{"formula": "PrCuIn", "sg": "P-62m, hexagonal", "xc": "DFT-r2SCAN", "remark": "4f levels left out", "theoretical band gap E_g [eV]": 0.0}
{"formula": "NaLi2Bi", "sg": "Fm-3m", "xc": "r2SCAN+rVV10", "modulus of elasticity in shear [GPa]": 23, "tensile modulus [GPa]": 54}
{"formula": "WMo2Tc", "sg": "Fm-3m, cubic", "case": "(110) facet", "xc": "DFT-r2SCAN", "electron work function [eV]": 4.7}
{"formula": "LiBe2AlS4", "sg": "Pc", "xc": "evGW0", "theoretical band gap E_g [eV]": 5.9}
{"formula": "MgHf6N8", "sg": "Fm-3m, cubic", "xc": "DFT-r2SCAN", "cell volume per atom [A^3/atom]": 12}
{"formula": "AgSbTeO6", "sg": "Pna21, orthorhombic", "xc": "DFT-r2SCAN", "theoretical minimum vertical gap between the valence and conduction bands [eV]": 0.36}
{"formula": "K2Au", "sg": "I4/mcm, tetragonal", "xc": "DFT-r2SCAN", "theoretical band gap E_g [eV]": 0.0}
{"formula": "KNaMgBr2Cl2", "sg": "Pnma, orthorhombic", "xc": "DD-r2SCANH with spin-orbit coupling", "lowest direct band-to-band transition energy minus band gap in DD-r2SCANH [eV]": 0.00}
{"formula": "Na2SrCoO4", "sg": "I-42m, tetragonal", "xc": "r2SCAN+U", "max. atomic moment [Bohr magnetons]": 3.01, "saturation magnetisation μ_0M_s [T]": 0.53, "energy change from FM to the most stable non-FM ordering [meV per magnetic atom]": 11.2}
{"formula": "Fe2PdF6", "sg": "P42/mnm, tetragonal", "case": "temperature: 300, grain: 50", "xc": "Boltzmann equation in r2SCAN+U", "mean phonon Γ/ω at 300 K (r2SCAN+U BTE) [%]": 2.66, "wave-like tunneling fraction of the lattice thermal conductivity at 300 K from the Boltzmann transport equation with r2SCAN+U [%]": 7.76}
{"formula": "Bi4InS7", "sg": "Cm, monoclinic", "case": "(001) facet", "xc": "r2SCAN+rVV10", "surface energy [J/m^2]": 0.3}
{"formula": "GaB4O6N", "sg": "F-43m, cubic", "case": "spin polarization neglected", "xc": "r2SCAN+U", "crystallographic density D_x [g cm⁻³]": 3.95}
{"formula": "AgBS2", "sg": "R3c, rhombohedral", "xc": "r2SCAN+rVV10", "modulus of elasticity in shear [GPa]": 7, "tensile modulus [GPa]": 18}
{"formula": "TcOsGa2AlGe", "sg": "C2, monoclinic", "xc": "DFT-r2SCAN", "cell volume per atom [A^3/atom]": 14}
{"formula": "CsHgSb", "sg": "I4/mmm, tetragonal", "xc": "GLLB-SC", "theoretical E_g,dir − E_g (GLLB-SC) [eV]": 0.40}
{"formula": "RaNiO3", "sg": "P63/mmc, hexagonal", "xc": "DFT-r2SCAN", "magnetization M [Bohr magnetons per atom]": 0.0}
{"formula": "Zr6TiN6H2", "sg": "R3m, rhombohedral", "xc": "linear response in r2SCAN", "electron-phonon coupling parameter λ_el-ph": 0.61}
{"formula": "BaCaTaN3", "sg": "P21", "xc": "DFT-r2SCAN", "theoretical band gap E_g [eV]": 2.9}
{"formula": "ilmenite NiTiO3", "case": "(10-14) facet", "xc": "DFT-r2SCAN", "surface energy [J/m^2]": 1.1}
{"formula": "CoBe2", "sg": "P-62m, hexagonal", "case": "spin-orbit: if heavy", "xc": "DFT-r2SCAN", "ω_ln [meV]": 23.0, "λ × mean-squared phonon energy from r2SCAN (SOC correction included, if any) [meV²]": 376}
{"formula": "TlCuHfSe3", "sg": "Cmcm", "xc": "r2SCAN+rVV10", "bulk modulus B [GPa]": 46}
{"formula": "CaCoTi2O6", "sg": "R3", "xc": "r2SCAN+U", "max. atomic moment [Bohr magnetons]": 2.60, "saturation magnetisation μ_0M_s [T]": 0.00, "energy change from FM to the most stable non-FM ordering [meV per magnetic atom]": -2}
{"formula": "AgTe3", "sg": "Im-3m, cubic", "case": "wavelength: 633, thickness: 10", "xc": "r2SCAN+rVV10", "difference in %R between polarizations (λ = 633 nm) [points]": 0}
{"formula": "HOF", "sg": "P212121", "case": "(010) surface", "xc": "r2SCAN+rVV10", "surface energy [J/m^2]": 0.2}
{"formula": "GeTe", "sg": "Pnma", "case": "(100) surface", "xc": "r2SCAN+D4", "surface energy [J/m^2]": 0.2}
{"formula": "YSiF", "sg": "P4/nmm, tetragonal", "xc": "r2SCAN, for the best-conducting or the mean polarisation", "remark": "above a zero of ε1 at 4.22 eV that is too damped to count", "lowest plasmon energy (best-conducting or mean polarization) [eV]": 9.99}
{"formula": "Ca4RhV3O12", "sg": "P-1, triclinic", "xc": "r2SCAN+U", "formation enthalpy [eV per atom]": -2.7}
{"formula": "Ti2CN", "sg": "I41/amd, tetragonal", "xc": "DFT-r2SCAN", "ρ(300 K) [micro-ohm cm]": 15}
{"formula": "Zr8ON7", "sg": "Fm-3m, cubic", "xc": "r2SCAN with the coupling to phonons", "electronic specific heat coefficient γ calculated with r2SCAN [mJ/(mol K²)]": 22.13}
{"formula": "CdZnS4", "sg": "P21/c", "xc": "HSEsol", "ion-clamped dielectric constant": 6.83, "minimum optical phonon frequency at q = 0 [cm⁻¹]": 59, "max. Gamma-point phonon frequency (incl. LO/TO splitting) [cm⁻¹]": 528}
{"formula": "chalcopyrite MgSiN2", "sg": "I-42d, tetragonal", "xc": "r2SCANh", "cell volume per atom [A^3/atom]": 10}
{"formula": "CuBS2", "sg": "R3c, rhombohedral", "xc": "a photodiode's simulation (drift-diffusion, with HSE06's gap and AMSET on r2SCAN's bands)", "bandwidth (BW) as a photodiode [GHz]": 0.69, "η × f_3dB [GHz]": 0.69, "saturation photocurrent density [A/cm²]": 36.4, "quantum efficiency at a wavelength of 355 nm [%]": 100}